LAK on r2SCAN geometries predicts that an O atom (bonded to 2 In and 1 Ga; 1.70 Å from the defect) at interstitial H (charge -1; as a hydroxyl; nearest metals Zn at 2.5 Å, Zn at 2.6 Å, In at 2.6 Å, In at 2.8 Å and Ga at 2.9 Å) in InGaZnO4 with an amorphous structure (remark: such values missed their lab check; a learned potential made the glass; metals trap two of the electrons, and in HSE06 such forms are almost never as stable as charge +1; includes a lasting rearrangement of the glass) has an oxygen-17 quadrupolar coupling C_Q of 3.01 MHz.